AgMg₂GaSe₄ (I4̄2m, #121)
functional: r2SCAN+rVV10
magnetic moment: 0.0 μB/atom

NaFeN (P6₃mc, #186)
functional: DFT (r2SCAN)
magnetic moment: 0.0 μB/atom

Mo₂AlC MAX phase (P6₃/mmc, #194)
functional: DFT (PBEsol)
magnetic moment: 0.0 μB/atom

CsHf₄S₈ (R3̄m, #166)
functional: r2SCAN+rVV10
magnetic moment: 0.0 μB/atom

Hg2GeO4 (Pnma)
functional: DFT (r2SCAN)
magnetic moment: 0.0 μB/atom

orthorhombic strontium plumbate (Pnma, #62)
functional: hybrid DFT (HSE06)
magnetic moment: 0.0 μB/atom

In₅Ge (Cmmm, #65)
functional: r2SCAN+rVV10
magnetic moment: 0.0 μB/atom

Mg4ZnSe5 (R3m)
functional: hybrid DFT (HSE06)
magnetic moment: 0.0 μB/atom

TiV2Se4 (C2/m)
functional: DFT (r2SCAN)
magnetic moment: 0.0 μB/atom

RbAl2Ge2 (P-3m1)
functional: DFT (r2SCAN)
magnetic moment: 0.0 μB/atom

K3Au3Br8 (C2/c)
functional: r2SCAN+rVV10
magnetic moment: 0.0 μB/atom

ordered Ca₃Fe₂Zr₂Ge₀.₂₅Si₀.₇₅O₁₂ (I4̄, #82)
functional: r2SCAN+U
magnetic moment: 0.0 μB/atom

gamma-Nb₄N₃ (I4/mmm, #139)
functional: DFT (r2SCAN)
magnetic moment: 0.0 μB/atom

In₁₅WSe₁₆S₈ (Cm, #8)
functional: r2SCAN+rVV10
magnetic moment: 0.0 μB/atom

hexagonal magnesium boron nitride
functional: hybrid DFT (HSE06)
magnetic moment: 0.0 μB/atom

ditantalum boride (I4/mcm, #140)
functional: DFT (r2SCAN)
magnetic moment: 0.0 μB/atom